First-principles data

[LDA] In4Ga4SSe7 in P1, neutral Ga vacancy (site 4 of 4), 32-atom cell, from the pure elements (remark: doubtful: it includes the strain energy of another functional's geometry): ΔEf = 2.36 eV
[PET-OMat-S (machine-learned potential)] LaPt2AlSi in P4/nmm, tetragonal, neutral Al on the Pt site (Al_Pt) (5-fold site), 40-atom cell, μi = μi(pure element): ΔEf = 1.86 eV
[BLYP] ScVO4 (scandium orthovanadate) in P2/c, monoclinic, neutral vanadium on the Sc site, 48-atom cell, μi = μi(pure element) (remark: doubtful: it includes the strain energy of another functional's geometry): ΔEf = 3.68 eV
[N12] Pt5S4Se6 in P3m1, trigonal, neutral interstitial Li (Li_i), 60-atom cell, μi = μi(pure element) (remark: doubtful: it includes the strain energy of another functional's geometry): ΔEf = -0.79 eV
[PBEsol] Cs2KMoF6 in Fm-3m, cubic, neutral interstitial Cs (Cs_i), 30-atom cell, μi = μi(pure element): ΔEf = 4.14 eV
[PBEsol] Fr2KCdF6 in I4/m, tetragonal, neutral F monovacancy (V_F) (site 2 of 2), 30-atom cell, μi = μi(pure element) (remark: doubtful: a label or description may not fit the structure that was computed): ΔEf = 0.66 eV
[PET-OMat-S (machine-learned potential)] FeCo4Pt5 in Pmmm, neutral Pt vacancy (site 2 of 3), 40-atom cell, from the pure elements: ΔEf = 2.08 eV
[r2SCAN] LaTl2P2S7 in C2/m, neutral Cu interstitial, 24-atom cell, from the pure elements: ΔEf = 1.55 eV
[PBEsol] MgFeIr2 in Fm-3m, cubic, neutral Fe monovacancy (V_Fe), 32-atom cell, μi = μi(pure element): ΔEf = 2.97 eV
[LDA] SnCl2 in C2/m, neutral Sn vacancy (5-fold site), 27-atom cell, Cl-rich (remark: doubtful: it includes the strain energy of another functional's geometry): ΔEf = -1.81 eV
[vdW-DF2] TaMo3S4Te4 in Pm, neutral Mo-on-Te antisite (site 2 of 4), 24-atom cell, from the pure elements (remark: doubtful: it includes the strain energy of another functional's geometry): ΔEf = 2.09 eV
[mBEEF] Ta4V2C3 in P3m1, trigonal, neutral interstitial O (O_i), 36-atom cell, μi = μi(pure element) (remark: doubtful: it includes the strain energy of another functional's geometry): ΔEf = -2.23 eV
[PBEsol] TiRuNiAl in F-43m, neutral Al-on-Ti antisite, 32-atom cell, from the pure elements: ΔEf = -0.01 eV
[HSE06] CrZr2TaC4 in Cmmm, orthorhombic, neutral Cr monovacancy (V_Cr), 32-atom cell, μi = μi(pure element) (remark: doubtful: it includes the strain energy of another functional's geometry): ΔEf = 5.92 eV
[SevenNet-l3i5+D3(BJ) (machine-learned potential)] SbSBr (antimony sulfide bromide) in Pnma, orthorhombic, neutral Sb on the S site (Sb_S), 24-atom cell, μi = μi(pure element): ΔEf = 1.37 eV
[PBEsol] OsCd2C6N6 in P-31m, trigonal, neutral N monovacancy (V_N), 30-atom cell, μi = μi(pure element): ΔEf = 4.52 eV
[r2SCAN] Cd4SSe3 in C2/m, monoclinic, neutral S monovacancy (V_S), 32-atom cell, μi = μi(pure element): ΔEf = 2.43 eV
[r2SCAN] Mg3Y3PdCuAl in P3, neutral Pd-on-Y antisite, 27-atom cell, from the pure elements: ΔEf = 0.90 eV
[r²SCAN+SOC] RuNiAl12 in Amm2, orthorhombic, neutral Ru on the Al site (Ru_Al) (next to 10 Al and 1 Ru), 42-atom cell, μi = μi(pure element) (remark: doubtful: it includes the strain energy of another functional's geometry): ΔEf = -1.79 eV
[PBEsol] Ti2WAl in P4/mmm, tetragonal, neutral W on the Ti site (W_Ti), 32-atom cell, μi = μi(pure element): ΔEf = 0.51 eV
[PET-OMat-S (machine-learned potential)] LaYTl2S4 in P2/m, monoclinic, neutral Tl on the La site (Tl_La), 32-atom cell, μi = μi(pure element): ΔEf = 5.59 eV
[HSE06] In4HgSeTe2 in P2/m, monoclinic, neutral In monovacancy (V_In) (next to 1 Hg, 2 Se and 3 Te), 32-atom cell, μi = μi(pure element) (remark: doubtful: it includes the strain energy of another functional's geometry): ΔEf = 0.48 eV
[PBEsol] Mo2Ru2CN in Pm, monoclinic, neutral Ru monovacancy (V_Ru) (next to 1 C and 2 N), 36-atom cell, μi = μi(pure element) (remark: doubtful: it relaxed to a cell whose proportions differ from the given one's by over 8%): ΔEf = 1.29 eV
[HSE06] CaMg2S3 in Immm, orthorhombic, neutral interstitial Cu (Cu_i), 30-atom cell, μi = μi(pure element) (remark: doubtful: it includes the strain energy of another functional's geometry): ΔEf = 3.34 eV
[PET-OMat-S (machine-learned potential)] In2Al2AsSb3 in P3m1, trigonal, neutral Sb on the In site (Sb_In) (next to 4 Sb), 32-atom cell, μi = μi(pure element): ΔEf = 1.11 eV
[HSE06] Mg14ZrNi in P-6m2, hexagonal, neutral Mg monovacancy (V_Mg) (next to 10 Mg and 2 Zr), 32-atom cell, μi = μi(pure element) (remark: doubtful: it includes the strain energy of another functional's geometry): ΔEf = 1.28 eV
[MACE-MPA-0 (machine-learned potential)] Rb2KTlBr4 in P2/m, monoclinic, neutral Br monovacancy (V_Br) (next to 2 K, 3 Rb and 1 Tl), 32-atom cell, μi = μi(pure element): ΔEf = 2.99 eV
[HSE06+D3(BJ)] GaAlTeSe in P3m1, trigonal, neutral Se monovacancy (V_Se) (site 1 of 4), 48-atom cell, μi = μi(pure element) (remark: doubtful: it includes the strain energy of another functional's geometry): ΔEf = 3.71 eV
[N12] BSF in Amm2, orthorhombic, neutral S monovacancy (V_S), 24-atom cell, μi = μi(pure element) (remark: doubtful: it includes the strain energy of another functional's geometry): ΔEf = 4.08 eV
[r2SCAN] Sn3Si13 in Cm, neutral Si vacancy (site 13 of 13), 48-atom cell, Sn-rich (remark: doubtful: it includes the strain energy of another functional's geometry): ΔEf = 3.68 eV
[r²SCAN+D3(BJ)] Ru2Rh9Pt in P4/mmm, tetragonal, neutral Rh monovacancy (V_Rh) (site 3 of 4), 48-atom cell, μi = μi(pure element): ΔEf = 2.31 eV
[PBEsol] SrAg2Zn in R3m, neutral Zn vacancy, 32-atom cell, from the pure elements (remark: doubtful): ΔEf = 0.78 eV